Calculated properties

- CuGa4MnSe8 (R3m): r2SCAN density 5.656 g/cm³, mean distance to the nearest neighbour 2.460 Å, lattice constant a 7.544 Å, lattice constant c 18.39 Å, mean distance from the Ga site to its first shell of neighbours 2.573 Å
- Fe5Al6 (Immm), -1% biaxial strain in the (010) plane: PET-OMat-S (machine-learned potential) energy relative to the unstrained cell 1.735 meV/atom, mean in-plane stress, positive in tension -2.182 GPa
- PtNi4In (P-6m2): PBEsol+DMFT largest lasting moment of a d shell in the paramagnet 0.273 μB, largest instantaneous moment of a d shell 1.034 μB, mass enhancement of the quasiparticles 1.841
- Hf2SnS5Te (P3m1), +1.5% biaxial strain in the (0001) plane: HSE06+D3(BJ) (remark: doubtful: the average over energy may be far from the value at the Fermi level itself, and can even change the other way) density of states within about 0.2 eV of the Fermi level 0.054 states/eV per atom
- Cd4Zn2S3Te3 (P3m1): SOGGA lowest optical phonon at the zone centre (negative if imaginary) 19.35 cm⁻¹
- Co5Al6 (Immm): r2SCAN energy of formation -0.5 eV per atom
- BaSrMgLaTe4 (P2/m): PET-OMat-S (machine-learned potential) shear modulus (Hill average) 18.63 GPa, Young's modulus (Hill average) 47.89 GPa, Poisson's ratio (Hill average) 0.285, longitudinal speed of sound in a polycrystal 3.428 km/s, transverse speed of sound in a polycrystal 1.879 km/s, elastic Debye temperature 190.0 K
- LiRuS3 (R-3): rVV10 volume 18 Å³ per atom